At the r2SCAN+rVV10 level, Ag2BiIO6 [R-3] shows a cell volume per atom of 13.4 Å3/atom. At the r2SCAN+rVV10 level, cubic Pd3Cu2Te4 [Fd-3m, cubic] shows a magnetization M of 0.00 μB per atom. According to r2SCAN+rVV10, ScInSe3 [F222] has an E_coh of 4.28 eV/atom. At the r2SCAN+rVV10 level, Li2MnSn2Ta4S9 [R3m] shows a formation energy per atom of -1.18 eV/atom. At the DFT-r2SCAN level, monoclinic Ir2Sc2B [C2/m, monoclinic] shows a calculated bandgap energy of 0.00 eV. According to r2SCAN+rVV10, LaHfO2(AsO4) [P2/c] has a cell volume per atom of 12.8 Å3/atom. At the DFT-r2SCAN level, triclinic Ga5Si [P-1, triclinic] shows a density of 5.31 g/cm3, a signed distance to the hull of all other phases (positive above) of 39 meV/atom, an E_coh of 3.10 eV/atom and a density of states at the Fermi level of 0.19 per eV per atom. According to DFT-r2SCAN, tetragonal Ru2Fe4Ba3Ge6 [I4/mmm, tetragonal] has a magnetization M of 0.00 μB per atom. At the DFT-r2SCAN level, WB6 [R-3m] shows a density of 7.43 g/cm3, a signed distance to the hull of all other phases (positive above) of 134 meV/atom, an E_coh of 6.49 eV/atom and a density of states at the Fermi level of 0.30 per eV per atom. At the DFT-HSE06 level, tetragonal CrCu2O5 [I4_1/a, tetragonal] shows a formation energy per atom of -0.98 eV/atom. At the DFT-r2SCAN level, triclinic Hf2PdO5 [P-1, triclinic] shows a calculated bandgap energy of 0.25 eV. According to DFT-r2SCAN, rhombohedral GaFeGe2 [R-3m, rhombohedral] (remark: the magnetic order is undecided) has a magnetization M of 0.61 μB per atom. According to DD-RSH-CAM with spin-orbit coupling, orthorhombic ZnMgS2 [Pna2_1, orthorhombic] has a calculated DD-RSH-CAM minimum direct gap minus fundamental gap of 0.00 eV. At the DFT-r2SCAN level, orthorhombic Hf2LaLiN4 [Cmcm, orthorhombic] (nonmagnetic calculation) shows a density of 9.43 g/cm3 and an E_coh of 6.41 eV/atom. According to DFT-r2SCAN, cubic BAs has a formation energy per atom of -0.10 eV/atom. At the r2SCAN+rVV10 level, monoclinic Ti2ZnGeS6 [Cm, monoclinic] shows a density of 3.59 g/cm3, a signed distance to the hull of all other phases (positive above) of 131 meV/atom, an E_coh of 4.44 eV/atom and a density of states at the Fermi level of 0.06 per eV per atom. At the DFT-r2SCAN level, rhombohedral Mo6TiSe2S6 [R-3, rhombohedral] shows a magnetization M of 0.00 μB per atom. According to DFT-r2SCAN, tetragonal SnFe3Si [P4/nmm, tetragonal] (remark: the magnetic order is undecided) has a max. atomic moment of 2.74 μ_B, a magnetisation μ0M of 1.01 T and an unsigned degree of spin polarisation at EF of 27 %. At the r2SCAN+U level, FeReO4 [P21212] shows a magnetization M of 0.00 μB per atom. At the DFT-r2SCAN level, cubic InN [F-43m, cubic] shows a formation energy per atom of -0.09 eV/atom. In experiments on InN (P63mc), the formation enthalpy is -0.104 eV/atom (298 K). According to r2SCAN+U+rVV10, trigonal Rh3GaFeCu3O9 [P3m1, trigonal] has a max. atomic moment of 4.01 μ_B and a FM stabilisation energy against the most favourable competing order of -14 meV per magnetic atom. At the DFT-HSE06 level, monoclinic Mg3B6C8 [C2/c, monoclinic] shows a calculated smallest direct band-gap energy Eg,dir of 1.57 eV. According to PBEsol+DMFT at 600 K with a fixed double counting, paramagnetic, orthorhombic GaCuPd5CoS2 [C222, orthorhombic] (double counting: fixed, bands: pbesol, kelvin: 600) has a DMFT-calculated electronic gap of the paramagnet of 0.0 eV, a ratio of the DMFT effective mass to the band mass of 1.62, a Sommerfeld coefficient γ per formula unit from DMFT of 22.9 mJ/(mol K²), a largest long-lived local moment along one axis in paramagnetic DMFT of 0.76 μ_B and a largest equal-time local moment along one axis in DMFT of 1.58 μ_B. According to r2SCAN+rVV10, monoclinic HfInYTe5 [P2_1/m, monoclinic] has a formation energy per atom of -0.89 eV/atom. At the DFT-r2SCAN level, orthorhombic MnHoB4 [Pbam, orthorhombic] shows a shear modulus of 200 GPa and a Young's modulus (Y) of 446 GPa. At the DFT-r2SCAN level, trigonal MgCa2O3 [P-3m1, trigonal] shows a formation energy per atom of -3.06 eV/atom. According to DFT-r2SCAN, TaMn2GeC2 [P63/mmc] has a formation energy per atom of -0.22 eV/atom. According to DFT-r2SCAN, orthorhombic GeSi2N4 [Pnma, orthorhombic] has a cell volume per atom of 10.6 Å3/atom. At the DFT-r2SCAN level, trigonal NbAgSrO4 [P3, trigonal] shows a calculated bandgap energy of 2.10 eV. At the r2SCAN+U+rVV10 level, tetragonal Mn2OBr2 [I4/mmm, tetragonal] shows a formation energy per atom of -1.43 eV/atom. At the r2SCAN+U level, the (11-20) surface of ScMoO3 [R3c] shows a surface energy per unit area of 1.81 J/m^2. According to the RPA on formation and cohesion (on r2SCAN's orbitals), rhombohedral Cu3AgS8 [R-3, rhombohedral] has a formation energy from exact exchange plus RPA correlation (EXX+RPA) of -0.11 eV/atom and a cohesive energy in the random-phase approximation of 2.98 eV/atom.